{"formula": "Cl-covered Ge(110)", "case": "neutral S atom on Ge's site, 1.36 nm² cell", "xc": "HSE06-D3(BJ)//r2SCAN+rVV10", "remark": "r2SCAN+rVV10 missed its lab check; includes the strain of a crowded layer", "segregation energy from the sixth atomic layer to the top atomic layer (negative if favourable) [eV]": -0.68, "segregation energy from the sixth atomic layer to the third atomic layer (negative if favourable) [eV]": -0.43, "segregation energy from the sixth atomic layer to the top atomic layer, with that site's Cl gone to the gas as ½ Cl2 (negative if favourable) [eV]": -0.52}